Calculated properties

As2CoEuMn (space group I-4m2) (under uniaxial strain of -2.4% in the [110] direction) was studied in SevenNet-0 (machine-learned potential), where its energy relative to the unstrained structure equals 2.187 meV/atom and its axial stress under uniaxial loading (tensile positive) equals -1.627 GPa.
A sheet of W2SeTe3 (+3% uniaxial strain in its plane, at right angles to a shortest lattice vector) was studied in LDA, where its energy relative to the unstrained structure equals 9.139 meV/atom and its uniaxial stress (tension positive) equals 2.848 N/m.
CoNi2PtSi4 (space group Pm) (under uniaxial strain of +1% in the [001] direction) was studied in GFN1-xTB (tight binding) (remark: doubtful: it relaxed to a cell whose proportions differ from the given one's by over 8%), where its energy relative to the unstrained structure equals 0.444 meV/atom and its axial stress under uniaxial loading (tensile positive) equals 0.930 GPa.
Within r²SCAN, wurtzite AlSb (space group P63mc) (-0.75% uniaxial strain along [0001]) is found to have an energy relative to the unstrained structure of 0.587 meV/atom and an axial stress under uniaxial loading (tensile positive) of -0.830 GPa.
Co2Fe2Ni (space group R3m) (under uniaxial strain of -1.5% in the [11-20] direction) was studied in MEAM (force field), where its energy relative to the unstrained structure equals 1.707 meV/atom and its axial stress under uniaxial loading (tensile positive) equals -3.300 GPa.
BaO6Ru2Sr (space group P4/mmm) (under uniaxial strain of -2% in the [110] direction) was studied in SevenNet-0 (machine-learned potential), where its energy relative to the unstrained structure equals 2.552 meV/atom and its axial stress under uniaxial loading (tensile positive) equals -3.133 GPa.
Within MACE-MPA-0 (machine-learned potential), Sc3AlN4 (space group C2/m) (+2.25% shear strain between [100] and [010]) is found to have an energy relative to the unstrained structure of 2.115 meV/atom and a stress in shear of 2.798 GPa.
Within SevenNet-0 (machine-learned potential), O8PbRu3 (space group Cmmm) ((001)-plane biaxial strain: -1.5%, cell clamped out of plane) is found to have an energy relative to the unstrained structure of 6.189 meV/atom and a half-trace of the in-plane stress tensor (compression negative) of -5.777 GPa.
GeN8Si5 (space group R-3m) ((0001)-plane biaxial strain: +1.5%, cell clamped out of plane) was studied in GGA-PBEsol, where its energy relative to the unstrained structure equals 8.921 meV/atom and its half-trace of the in-plane stress tensor (compression negative) equals 11.05 GPa.
Within PBE+D3(BJ), AlGaSSe (space group P3m1) ((0001)-plane biaxial strain: +2.4%, cell clamped out of plane) is found to have an energy relative to the unstrained structure of 9.637 meV/atom and a half-trace of the in-plane stress tensor (compression negative) of 2.776 GPa.
Within PBE+D3(BJ), GaInS2 (space group P-6m2) ((0001)-plane biaxial strain: +2.25%, cell clamped out of plane) is found to have an energy relative to the unstrained structure of 7.578 meV/atom and a half-trace of the in-plane stress tensor (compression negative) of 2.371 GPa.
Within MACE-MPA-0 (machine-learned potential), CoNi5Al6 (space group P2/m) (-2.4% biaxial strain in the (001) plane) is found to have an energy relative to the unstrained structure of 10.30 meV/atom and a half-trace of the in-plane stress tensor (compression negative) of -5.531 GPa.
Within GGA-PBEsol, B3Ga2P5 (space group Imm2) (+2.4% strain along the [001] axis, no transverse cell relaxation) is found to have an energy relative to the unstrained structure of 6.178 meV/atom and an axial stress under uniaxial loading (tensile positive) of 5.601 GPa.
Within GGA-PBE, Fe5Ni5Y2 (space group Amm2) (+3% (001) biaxial strain) (remark: doubtful) is found to have an energy relative to the unstrained structure of 16.84 meV/atom.
InGa7Se8 (space group P3m1) (-4.5% biaxial strain in the (0001) plane, other dimensions held) was studied in MACE-MPA-0+D3(BJ) (machine-learned potential), where its energy relative to the unstrained structure equals 40.56 meV/atom and its half-trace of the in-plane stress tensor (compression negative) equals -6.492 GPa.
MoSe4W (space group Pmmn) (under uniaxial strain of +0.5% in the [010] direction) was studied in PBE+D3(BJ), where its energy relative to the unstrained structure equals 0.095 meV/atom and its axial stress under uniaxial loading (tensile positive) equals 0.310 GPa.
Within PET-OMat-S (machine-learned potential), B27 SiTi (+1% (001) biaxial strain) is found to have an energy relative to the unstrained structure of 2.816 meV/atom and a half-trace of the in-plane stress tensor (compression negative) of 2.971 GPa.
Within rigid-ion Morse (force field), Ba2ZrTiO6 (space group P4mm) (-1% biaxial strain in the (001) plane) (remark: doubtful) is found to have an energy relative to the unstrained structure of 3.003 meV/atom and a half-trace of the in-plane stress tensor (compression negative) of -3.569 GPa.
Within rev-vdW-DF2, Sc2Ge2Te5 (space group P-3m1) (+1% uniaxial strain along [1-100]) is found to have an energy relative to the unstrained structure of 0.550 meV/atom and an axial stress under uniaxial loading (tensile positive) of 0.649 GPa.
Within Stillinger-Weber (force field), a sheet of WS2 (+0.8% biaxial strain in its plane) is found to have an energy relative to the unstrained structure of 1.729 meV/atom and an average in-plane stress (tensile positive) of 1.205 N/m.
Ge3Si (space group P3m1) ((0001)-plane biaxial strain: +1.5%, cell clamped out of plane) was studied in r²SCAN, where its energy relative to the unstrained structure equals 5.588 meV/atom and its half-trace of the in-plane stress tensor (compression negative) equals 2.915 GPa.
Hg3SSeTe (space group P3m1) (+1.6% biaxial strain in the (0001) plane, other dimensions held) was studied in GGA-PBE, where its energy relative to the unstrained structure equals 4.367 meV/atom and its half-trace of the in-plane stress tensor (compression negative) equals 1.362 GPa.
Within PET-MAD-S 1.6 (machine-learned potential), As4OsRu (space group P2/m) (under uniaxial strain of +1.5% in the [001] direction) is found to have an energy relative to the unstrained structure of 4.045 meV/atom and an axial stress under uniaxial loading (tensile positive) of 4.986 GPa.
Mo2SSe3 (space group P3m1) ((0001)-plane biaxial strain: +3%, cell clamped out of plane) was studied in rev-vdW-DF2, where its energy relative to the unstrained structure equals 23.46 meV/atom and its half-trace of the in-plane stress tensor (compression negative) equals 6.156 GPa.